Simulation summary

Co<sub>7</sub>Te<sub>3</sub>O<sub>20</sub> (space group P2/m)
functional: r2SCAN+U
shear modulus: 119 GPa
Young's modulus (Y): 300 GPa